Simulation summary

1. InBiS [Pnma, No. 62]: r2SCAN+SOC r2SCAN gap with the coupling 0.48 eV
2. C5H9NS2 [P-1, No. 2]: r2SCAN+SOC r2SCAN gap with the coupling 3.22 eV